{"compound": "Cd6TeS3Se2", "space_group": "Cm", "method": "PBE+D3", "remark": "doubtful: it includes the strain energy of another functional's geometry", "ΔH_mix relative to Cd₃S₂Se (Cm) and Cd₃Te₂Se (Cm) [meV per atom]": 9.517}